Computed values

the ligand-exchange pathway from GeH$_3$Cl + SiH$_4$ to GeH$_4$ + SiH$_3$Cl in the gas phase was studied in transition-state theory with Eckart tunneling on PW6B95-D3(BJ)//ωB97X-D3(BJ) (remark: not checked against measurements), where its log10 of the rate constant in cm³ molecule⁻¹ s⁻¹ (100 °C, high-pressure limit) equals -37.0, its log10 of the rate constant in cm³ molecule⁻¹ s⁻¹ (200 °C, high-pressure limit) equals -31.7, its log10 of the rate constant in cm³ molecule⁻¹ s⁻¹ (300 °C, high-pressure limit) equals -28.2 and its log10 of the rate constant in cm³ molecule⁻¹ s⁻¹ (400 °C, high-pressure limit) equals -25.7.
Within r²SCAN, the nitrogen interstitial in zinc-blende gallium(III) arsenide (charge 0, C2v symmetry, local vibrational mode: the 2nd highest of 3) is found to have a harmonic wavenumber of 685 cm-1, a harmonic wavenumber (64-site cell, one k-point) of 688 cm-1 and a harmonic wavenumber (¹⁵N in place of ¹⁴N at the defect's N) of 664 cm-1.
Within r2SCAN+rVV10, the band of the C-C stretch of CH bonded to two C and Hf (mixed with the bend of CH bonded to two C and Hf; the 2nd highest in wavenumber of 3 such; 5 modes per cell) at the reacting site after the step Si-H* + Hf(MeCp)2Me(OMe) → Si-Hf(MeCp)2(OMe)* + CH4 on 2×1-reconstructed (100) face of silicon with one hydrogen atom chemisorbed on every dimer atom (1.2 nm² per periodic cell) (remark: the product may have lower forms) is found to have a harmonic wavenumber (intensity-weighted mean) of 1407 cm-1 and a harmonic wavenumber with D in place of H of 1363 cm-1.
A Si atom (bonded to 3 O at 1.61 to 1.63 Å and 1 Si at 2.41 Å; 1.2 Å from the defect's centre; 4.6 Å into the amorphous SiO2 from the interface) at an O vacancy (charge 0; 4.3 Å into the amorphous SiO2 from the interface) in a stack of SiO$_2$-covered GaN(1$\bar{1}$00) was studied in HSE06 ΔSCF (remark: atoms' shifts narrowly missed their lab check; one small model of the interface; the frozen core made Si's shifts 12% too large in test molecules), where its core-level Si 2p binding-energy shift (relative to the mean line inside the amorphous SiO2 without the defect) equals -0.90 eV.
Within harmonic transition-state theory on optB88-vdW//rev-vdW-DF2, the dissociation of adsorbed HCOOH to adsorbed CHOH and O on Ir(211) with 1.6 preadsorbed acetylacetonate ligands per nm² (1.82 nm² cell, acac: acetylacetonate) (remark: the same calculation in rev-vdW-DF2 missed its lab check on clean surfaces' barriers; the layer rearranges into a lower form than its reference; the layer has a lower arrangement that the search missed; counts from the reactant's rearranged layer; the top may be too high, as its layer is in a higher form than the reactant's; the search may have missed a lower arrangement of the layer) is found to have a log10 of the forward rate constant in s⁻¹ (200 °C) of 4.4, a log10 of the forward rate constant in s⁻¹ (300 °C) of 5.7 and a log10 of the forward rate constant in s⁻¹ (400 °C) of 6.6.
Within TASK, an O monovacancy close to the am-Al$_2$O$_3$/beta-Ga$_2$O$_3$($\bar{2}$01) heterointerface (z = 3.1 Å into amorphous Al$_2$O$_3$, with z = 0 at interface 1) (remark: one site in one model; a metastable level in HSE06; the same calculation in HSE06 missed its lab check) is found to have a transition level above valence band of β-Ga2O3 (+1/0) of 3.80 eV.
Within HSE06+D3(BJ), a V_S–2F complex near the a-Al$_2$O$_3$/monolayer MoS$_2$ interface (1.5 Å from interface 1, on the MoS$_2$ monolayer side) (remark: one site in one model; includes a wider rearrangement of the stack; its depth differs with its charge; not checked against measurements) is found to have a passivation reaction energy (negative if exothermic) exchanging atoms with F2 molecules (Fermi level at mid-gap of monolayer MoS2) of -6.31 eV and a passivation reaction energy (negative if exothermic) from 2 HF, releasing H2 (Fermi level at mid-gap of monolayer MoS2) of -0.50 eV.
The reaction Hf-O + H2 → Hf-H + H-O of one molecule with one Hf-O bond in a-HfAl$_2$O$_5$ (at one 2.11 Å bond picked as typical, with the attacked Hf bonded to 7 O, and the leaving O to 2 Al and 1 Hf at angles of 100° and 101° to the bond, before the molecule comes) was studied in r2SCAN+rVV10 (remark: a learned potential made the glass), where its Bader charge of the attacked Hf equals 2.63 e and its Bader charge of the leaving O equals -1.53 e.
PF$_3$ on nickel-terminated δ-Ni$_2$Si(100) (axes b < a < c) with a pre-existing SiCl coverage of 8.6 per nm² (slab cell with a surface area of 1.05 nm²) was studied in RPBE//rev-vdW-DF2 (remark: the same calculation in rev-vdW-DF2 missed its lab check on clean surfaces; the layer rearranges into a lower form than its reference), where its adsorption energy (negative if bound) equals 0.06 eV.
Si substituting for Ti at the Σ3 (112)[1-10] symmetric tilt grain boundary in rock-salt TiN (solute coverage of one atom per 0.88 nm²) was studied in PBEsol (remark: not checked against measurements), where its Rice-Wang change in the work of separation per solute atom (negative if embrittling) (solute at its most stable site on either fracture surface) equals -1.08 eV.
Within transition-state theory on r2SCAN+rVV10, the reaction O-GeCl3* + NH3 → O-GeCl2(NH2)* + HCl (co-reactant's ligand exchange; following O-H* + GeCl4 → O-GeCl3* + HCl; the grafted Ge is bonded to one O of the surface) on low-cristobalite SiO$_2$(101) carrying 4.9 single (Q³) SiOH groups per 100 Å² (A$_{cell}$ = 1.63 nm²) (remark: this method missed its lab check on barriers; the products lie above the transition state) is found to have a log10 of the rate of crossing the barrier in s⁻¹ (from the gas at 1 Torr, per free site, 100 °C) of 4.5, a log10 of the rate of crossing the barrier in s⁻¹ (from the gas at 1 Torr, per free site, 200 °C) of 3.7, a log10 of the rate of crossing the barrier in s⁻¹ (from the gas at 1 Torr, per free site, 300 °C) of 3.3, a log10 of the rate of crossing the barrier in s⁻¹ (from the gas at 1 Torr, per free site, 400 °C) of 3.0, a log10 of the rate constant of crossing the barrier in s⁻¹ (from the adsorbed state, 100 °C) of 5.2 and a log10 of the rate constant of crossing the barrier in s⁻¹ (from the adsorbed state, 200 °C) of 6.7.
H abstraction from NH$_3$* to give NH$_2$* and H* on Mo(321) bearing 1.2 PhEt per nm² (1.67 nm² cell, PhEt: ethylbenzene) was studied in rev-vdW-DF2 (remark: not checked against measurements), where its reaction energy (each species adsorbed separately) equals -1.47 eV.
Within rev-vdW-DF2, Al(C2H5)3 adsorbed on Al/Ru-terminated RuAl(110) (remark: this method missed its lab check) is found to have an adsorption energy (negative if bound) of -2.38 eV and a formation energy (against Al(s), CH4(g) and H2(g)) of 2.03 eV.
A Ga atom (bonded to 4 O; 3.34 Å from the defect) at an O vacancy holding two H (charge 0; as two H on metals; the missing O was bonded to 3 Ga; nearest metals Ga at 1.7 Å, Ga at 1.9 Å, Ga at 2.3 Å, Ga at 3.3 Å and Ga at 3.4 Å) in amorphous ternary oxide containing gallium and zinc in a mole ratio of 5 to 1 was studied in LAK on r2SCAN geometries (remark: such values missed their lab check; a learned potential made the glass), where its quadrupole coupling C_Q of ⁷¹Ga equals 28.1 MHz.
Within r2SCAN+rVV10 on r2SCAN geometries, one impact of a neutral 25 eV Ar atom on hydroxylated monoclinic HfO2(001), with 7.6 bridging OH per nm², after adding 7.6 HF per nm² (normal incidence, b(H) = 1.80 Å and b(F) = 0.96 Å, with H 0.1 Å above and F 0.9 Å below the top, T$_s$ = 0 K) (remark: not checked against measurements; a longer run might end differently; one trajectory, not a mean) is found to have a lasting energy change (of the relaxed slab and whatever left it, at rest, over the untouched slab and the free projectile) of 4.35 eV.
A pair made of substitutional hafnium on the aluminum site and substitutional hafnium on the aluminum site in wurtzite aluminium nitride (charge -1, spin 1/2, about Cs symmetry, nucleus: Al with 4 N at 1.83 to 1.91 Å, 3.01 Å from the atom with the most spin) was studied in r2SCAN on HSE06 geometries, where its quadrupole coupling eQVzz/h of ²⁷Al equals -2.65 MHz and its net spin on the atom (in its Voronoi cell) equals 0.047 electrons.
Within rev-vdW-DF2, F absorbed interstitially just under the (0001) surface of Ti (1.9 fluorine atoms per nm², in the most stable of the sites lying 2.15 to 4.3 Å under the surface) (remark: magnetic, but relaxed without spin) is found to have a height of F above the clean surface's top atoms of -3.32 Å, a distance from F to the nearest Ti of 2.16 Å and a Bader charge of F of -0.91 e.
Within HSE06 (relaxed in HSE06), oxygen vacancy in amorphous In–Sn–O (In:Sn = 1:1) (averaged over sites) (remark: a learned potential made the glass; probably too shallow; leaves out levels buried in the valence band, so may be too shallow; some of its traps are shallow in r2SCAN, and may ionise in a larger cell) is found to have a filled Kohn-Sham defect level relative to the conduction band minimum (charge 0) of -1.10 eV.
Within HSE06, La on Zr's site next to Si on Zr's site in monoclinic ZrO2 (space group P21/c) (charge 0, spin 1/2, about C1 symmetry, nucleus: Zr with 7 O at 2.08 to 2.27 Å, 2.27 Å from the atom with the most spin) (remark: a lower, rearranged state exists; the isotropic part is numerically unsure by about 3 MHz; the isotropic part lacks core polarization) is found to have a principal ⁹¹Zr hyperfine value (smallest in size) of 9.75 MHz, a principal ⁹¹Zr hyperfine value (middle in size) of 10.6 MHz and a principal ⁹¹Zr hyperfine value (largest in size) of 11.2 MHz.
Within PBEsol, a single Mn adatom at an A step (with a square microfacet) of Pd(111) is found to have an energy at the step's foot relative to the terrace of -0.924 eV.
The reaction Ga-O + H2S → Ga-SH + H-O of one molecule with one Ga-O bond in a-Ga$_2$O$_3$ (one bond selected for low E$_{TS}$, r = 1.91 Å, CN(attacked Ga) = 5 O, CN(leaving O) = 3 Ga, θ(Ga–O–Ga) = 120° and 121° relative to the bond) was studied in r2SCAN on r2SCAN+rVV10 geometries (remark: barely checked against measurements; a learned potential made the glass; other bonds change too; probably about 0.2 eV too low, to judge by coupled cluster on molecules; the search is unsure in glasses with a metal; the attacked bond doesn't fully break), where its transition-state energy (relative to the free gas and the empty glass) equals 1.04 eV and its activation barrier (from the molecule's lowest state beside the bond) equals 0.64 eV.
Substitutional fluorine on the oxygen site in zirconium orthosilicate (ZrSiO$_4$) (space group No. 141) (charge 0, spin 1/2, about Cs symmetry, nucleus: Zr with 7 O at 2.06 to 2.28 Å and 1 F at 2.28 Å, 3.91 Å from the atom with the most spin) was studied in r2SCAN on HSE06 geometries (remark: hardly checked against measurements for such a metal; this charge is never the stable one; the orbital term is left out, and may be large; the isotropic part lacks core polarization; in a test radical the isotropic part was over 25% off the all-electron value), where its axial ⁹¹Zr hyperfine coupling b (A∥ = a + 2b) equals 1.73 MHz.
BaSnO3 (space group Pm-3m) (cubic perovskite structure, in tension along [100], other stresses relaxed) was studied in r²SCAN (remark: past the first instability in r2SCAN), where its transverse strain (perpendicular to the load and to [010], at 22.5% tensile strain) equals -3.6 %, its transverse strain (perpendicular to the load and to [010], at 25% tensile strain) equals -3.8 %, its transverse strain (perpendicular to the load and to [010], at 27.5% tensile strain) equals -4.0 % and its transverse strain (perpendicular to the load and to [010], at 30% tensile strain) equals -4.2 %.
Within r²SCAN, I-doped ZnTe (F-43m, 2.8×10²⁰ cm⁻³, 1.56% of Te sites substituted) (periodic doping, neutral charge state, lattice vectors held at pristine r2SCAN+rVV10 values, SOC off) (remark: not checked against measurements) is found to have a dopant scattering potential for electrons (rms matrix element times cell volume, between states 0.90 Å⁻¹ apart and 0.42 eV from the band edge) of 100 eV Å³.